Calculated properties

FeNi2C (Cc)
functional: DFT-PBE
remark: doubtful: it includes the strain energy of another functional's geometry
E_mix (ref. Ni3C and Fe3C, both R-3c): 19.61 meV per atom

Fe2NiC (Cc)
functional: DFT (r2SCAN)
remark: doubtful: it includes the strain energy of another functional's geometry
E_mix (ref. Ni3C and Fe3C, both R-3c): 47.77 meV per atom